Computed values

compound & symmetry & case & observed & functional & remark & result \\
\hline
alpha-cristobalite BeF$_2$ & P4$_1$2$_1$2 & - & - & r2SCAN & - & first-order pressure coefficient of the electronic gap 337 meV/GPa \\
MoFe$_2$Pt & I$\bar{4}$m2 & - & - & r²SCAN + spin-orbit coupling & - & orbital moment of Mo for c-axis magnetisation 0.020 μ_B; orbital moment of Pt for c-axis magnetisation -0.008 μ_B; orbital magnetic moment of molybdenum with spins along the a axis 0.010 μ_B; orbital magnetic moment of platinum with spins along the a axis 0.009 μ_B \\
KNa3Au2Bi2 & Pm & - & - & r²SCAN+rVV10 & - & unsigned quadrupole coupling constant (QCC) of Au 480 MHz; Au NQR frequency ν$_{NQR}$ (highest line) 254 MHz \\
Bi3(TeO6)(BO3) & P63 & Pb on Bi's site & - & r²SCAN with HSE06 band edges & further charges may be stable & (+1/−1) charge transition level above the VBM 1.11 eV; (+1/−1) charge transition level below the CBM 2.92 eV \\
Pbcm TlF(100) on I-42d SiO2(100) & - & - & - & r²SCAN+rVV10 with HSE06 band edges & - & valence band offset of the film with respect to the substrate 3.70 eV; conduction band offset of the film with respect to the substrate -0.69 eV \\
La$_3$AlCrS$_7$ & P2$_1$ & - & - & HSE06 & - & calculated direct band gap 2.12 eV \\
Cu$_2$HgGeSeS$_3$ & Cm & Sb$_\text{Ge}$ & - & HSE06 & - & (+1/0) charge transition level above the VBM 0.85 eV; (+1/0) charge transition level below the CBM 0.09 eV \\
TlAuI$_2$Cl$_2$ & C2/c & gold-197 Mössbauer spectra & - & r²SCAN+rVV10 & - & Au Mössbauer ΔE$_Q$ -0.93 mm/s; V$_{zz}$(Au) -7.98 ×10²¹ V/m²; EFG asymmetry (Au) 0.81 \\
HfTiO$_4$ & I$\bar{4}$m2 & - & HfTiO4 (orthorhombic, Pbcn): optical gap = 3.42 eV (nanostructure, nanocrystalline sputtered film, allowed indirect transition, optical transmission) & GW (G0W0@r²SCAN) & - & calculated electronic band gap 3.80 eV \\
RbAuZrTe$_3$ & P2$_1$/m & gold-197 Mössbauer spectra & - & r²SCAN+rVV10 & - & Au Mössbauer ΔE$_Q$ 0.56 mm/s; V$_{zz}$(Au) 5.03 ×10²¹ V/m²; EFG asymmetry (Au) 0.51 \\
CoIr & Pmma & - & - & r2SCAN & - & V$_{zz}$(Ir) -8.45 ×10²¹ V/m²; EFG asymmetry (Ir) 0.53 \\
LiInMo$_3$O$_8$ & P3m1 & In$_\text{Li}$, in the growth environment that most promotes this defect & - & r²SCAN with HSE06 band edges & further charges may be stable & formation energy at the VBM for charge state +2 -1.36 eV \\
Sr2Rh4AuSb3 & P-4m2 & - & - & r2SCAN & - & unsigned quadrupole coupling constant (QCC) of Au 58.7 MHz; Au NQR frequency ν$_{NQR}$ (highest line) 29.3 MHz \\
CaAuSi & P6$_3$/mmc & gold-197 Mössbauer spectra & - & r2SCAN & - & Au Mössbauer ΔE$_Q$ 3.63 mm/s; V$_{zz}$(Au) 34.2 ×10²¹ V/m²; EFG asymmetry (Au) 0.00 \\
Cs3Er3US8 & R-3m & - & - & r²SCAN+rVV10 & 4f levels left out & formation energy with SOC -2.102 eV atom⁻¹ \\
La3PtAu2 & Immm & - & - & r2SCAN & - & lowest plasmon energy 2.80 eV; transparency bandwidth above the plasmon resonance 0.00 eV \\
Mg2HfFeRh4 & P4/mmm & - & - & r²SCAN + spin-orbit coupling & - & orbital moment of Hf for c-axis magnetisation -0.009 μ_B; orbital moment of Fe for c-axis magnetisation 0.057 μ_B; orbital moment of Rh for c-axis magnetisation 0.022 μ_B; orbital magnetic moment of hafnium with spins along the a axis -0.009 μ_B; orbital magnetic moment of iron with spins along the a axis 0.061 μ_B; orbital magnetic moment of rhodium with spins along the a axis 0.022 μ_B \\
Sr$_6$AgZn & I4/mmm & - & - & r2SCAN & - & intraband plasma frequency 2.65 eV; Fermi velocity v$_F$ (rms) 4.56 ×10⁵ m/s; interconnect figure of merit ρλ 33.9 ×10⁻¹⁶ Ω m²; min. plasma freq. 2.14 eV; maximum Drude plasma frequency 2.87 eV; figure of merit ρλ along the optimal transport axis 30.0 ×10⁻¹⁶ Ω m² \\
Cd$_4$OS$_3$ & Pmn2$_1$ & - & - & GW (G0W0@r²SCAN) & - & calculated electronic band gap 2.05 eV \\
K$_3$Ag$_4$F$_{12}$ & Im$\bar{3}$ & - & - & r2SCAN & - & formation energy relative to the convex hull 3 meV per atom \\
WMo$_2$Te$_6$ & P3m1 & - & - & r²SCAN + spin-orbit coupling & - & valence-band spin splitting Δ$_v$ 520 meV \\
C$_{20}$H$_{18}$N$_4$ & P$\bar{1}$ & - & - & r²SCAN+rVV10 shifted to the HSE06 gap & - & ν$_d$ 7.1 \\
hexagonal Si$_3$N$_4$(10$\bar{1}$0)/rhombohedral Bi$_2$Te$_2$Se(0001) heterointerface & - & - & - & r²SCAN+rVV10 with HSE06 band edges & this method missed its lab check & conduction band offset of the film with respect to the substrate 4.34 eV \\
Ba$_2$Au$_6$ZnAl & R$\bar{3}$m & - & - & r2SCAN & - & unsigned quadrupole coupling constant (QCC) of Au 283 MHz; Au NQR frequency ν$_{NQR}$ (highest line) 144 MHz \\
Sr$_4$Tl$_3$Pb & I4/mmm & - & - & r2SCAN & - & V$_{zz}$(Sr) 0.56 ×10²¹ V/m²; EFG asymmetry (Sr) 0.48; unsigned quadrupole coupling constant (QCC) of Sr 4.17 MHz; Sr NQR frequency ν$_{NQR}$ (highest line) 0.681 MHz \\
GaAl3N4 & P-43m & - & - & r2SCAN & signs depend on the cell's orientation & second-order nonlinear coefficient d$_{14}$ 1.23 pm/V \\
ThFeAsN & P4/nmm & - & - & r2SCAN & - & rms vibrational amplitude of thorium along a single axis at T = 298 K 0.064 Å; rms vibrational amplitude of nitrogen along a single axis at T = 298 K 0.074 Å \\
Cu$_2$InBS$_4$ & I$\bar{4}$ & - & - & GW (G0W0@r²SCAN) & - & calculated electronic band gap 2.43 eV \\
Ti$_3$Ni$_2$Ir$_2$ & C2/m & - & - & r2SCAN & - & V$_{zz}$(Ir) 14.1 ×10²¹ V/m²; EFG asymmetry (Ir) 0.89 \\
PtAu$_2$Sn$_3$ & R$\bar{3}$c & - & - & r2SCAN & - & V$_{zz}$(Pt) -6.33 ×10²¹ V/m²; EFG asymmetry (Pt) 0.00; V$_{zz}$(Au) -17.0 ×10²¹ V/m²; EFG asymmetry (Au) 0.00; unsigned quadrupole coupling constant (QCC) of Au 225 MHz; Au NQR frequency ν$_{NQR}$ (highest line) 112 MHz \\
BaGe2As2 & P42mc & - & - & HSE06 + spin-orbit coupling & - & Seebeck coefficient α at 900 K without doping -6 μV K⁻¹ \\
FeSbO4 & Cmmm & - & - & r²SCAN + spin-orbit coupling & - & magnetocrystalline anisotropy K 0.27 MJ/m³; magnetocrystalline anisotropy energy 0.11 meV per magnetic atom \\